Simulation summary

We ran r2SCAN+rVV10 on ordered Sn<sub>0.5</sub>Si<sub>0.5</sub>O<sub>2</sub> (Cmmm) and found that its hole mass (harmonic mean over directions) is 1.347 m_e.

When indium scandium oxide (InScO<sub>3</sub>) (P6<sub>3</sub>/mmc) is calculated with r2SCAN+rVV10 (remark: doubtful), the hole mass (harmonic mean over directions) is 0.752 m_e.

We ran GGA-PBEsol on HfSi3O8 (Cmmm) and found that its hole mass (harmonic mean over directions) is 1.596 m_e.

We ran GGA-PBEsol on Y2ScInN4 (R3m) and found that its hole mass (harmonic mean over directions) is 0.421 m_e, its shear modulus (Hill average) is 108.1 GPa, its Young's modulus (Hill average) is 270.3 GPa, its elastic constant C11 is 343.7 GPa and its elastic constant C12 is 107.7 GPa.

We ran GGA-PBE on CdSrOTe (Cmcm) and found that its hole mass (harmonic mean over directions) is 0.164 m_e.

We ran GGA-PBEsol on Au2ZnO4 (I41/amd) and found that its hole mass (harmonic mean over directions) is 1.736 m_e, its shear modulus (Hill average) is 26.34 GPa, its Young's modulus (Hill average) is 71.15 GPa, its elastic constant C11 is 233.2 GPa and its elastic constant C12 is 110.1 GPa.

We ran GGA-PBE on CdHgBeTe3 (P3m1) (-0.75% uniaxial strain along [1-100]) and found that its hole mass (harmonic mean over directions) is 0.128 m_e, its energy relative to the unstrained cell is 0.237 meV/atom and its uniaxial stress, positive in tension is -0.303 GPa.

When AlInPAs (Pm) (same cell size and shape as InAlPSb) is calculated with LDA, the hole mass (harmonic mean over directions) is 0.084 m_e.

We ran GGA-PBE on strontium yttrium gallium oxide (SrYGaO<sub>4</sub>) (I4mm) (at a pressure of 16 GPa) and found that its hole mass (harmonic mean over directions) is 1.043 m_e.

We ran r²SCAN on AlIn<sub>6</sub>P<sub>4</sub>As<sub>3</sub> (R3m) and found that its hole mass (harmonic mean over directions) is 0.163 m_e.

Experiment gives unstrained ZnS (zincblende, F-43m) a hole mass of 0.59 m_e (300 K). When zinc-blende ZnS (F-43m) (+0.8% uniaxial strain parallel to [001]) is calculated with GGA-PBEsol, the hole mass (harmonic mean over directions) is 0.354 m_e, the energy relative to the unstrained cell is 0.172 meV/atom and the uniaxial stress, positive in tension is 0.472 GPa.

When copper aluminum gallium oxide (Cu<sub>2</sub>AlGaO<sub>4</sub>) (P-3m1) is calculated with GGA-PBEsol (remark: doubtful), the hole mass (harmonic mean over directions) is 3.965 m_e.